C2H5F6N2Sb [P2_1/c, No. 14] by r2SCAN+rVV10 → 2p-projected electron count per N site in the occupied bands 3.8, VBM-referenced center of mass of the occupied N 2p partial DOS -3.13 eV, 1s-projected electron count per H site in the occupied bands 0.6, VBM-referenced center of mass of the occupied H 1s partial DOS -4.92 eV, 2p-projected electron count per F site in the occupied bands 5.6, VBM-referenced center of mass of the occupied F 2p partial DOS -1.72 eV
LiGe [I41/amd] by r²SCAN → Fermi-level DOS projected onto Ge 4s orbitals (per eV per Ge atom) 0.041, Fermi-level DOS projected onto Ge 4p orbitals (per eV per Ge atom) 0.34
BaMg2Sn2O7 [I4/mmm, No. 139] by r²SCAN → electron DOS effective mass 0.32 m0, 300 K effective density of conduction-band states NC 4.6e+18 cm⁻³, splitting between the lowest and second-lowest conduction bands 2.20 eV, hole eff. mass 1.6 m0, hole density-of-states effective mass 3.7 m0, 300 K effective density of valence-band states NV 1.8e+20 cm⁻³
Ba2ZnSi2O7 [C2/c, No. 15] by HSE06 → calculated minimum direct band gap 6.06 eV, calculated band-gap energy (incl. SOC) 5.92 eV
Sr3USc2P6 [C2/m, No. 12] by r²SCAN → first-neighbor distance r(U–P) 2.68 Å, first-neighbor distance r(Sc–P) 2.74 Å, first-neighbor distance r(Sr–P) 3.05 Å
AlPTe4 [P-42c, No. 112] by HSE06 → calculated E_gap 1.04 eV
ZnMoF6 [P-31c] by r2SCAN+U → site-averaged Mo spin moment (incl. induced contributions) 2 Bohr magnetons
Na3FeO4 [P2/c, No. 13] by r2SCAN+U → maximum sphere-projected spin moment 2.69 Bohr magnetons
CsAgAsSe3 [C2/m, No. 12] by r2SCAN+rVV10 → calculated E_gap 0.66 eV
CaPdO(AsO4) [P-1] by r²SCAN → maximum sphere-projected spin moment 0.66 Bohr magnetons
FePdAu [Cmcm, No. 63] by r²SCAN → real relative permittivity (n² − k²) at 633 nm -4.4, ε2 at 633 nm 18
NiCu2Zn [C2/m, No. 12] by r²SCAN → hyperbolic bandwidth 0.00 eV, average interband dielectric loss factor ε″ over the 800–2500 nm band 26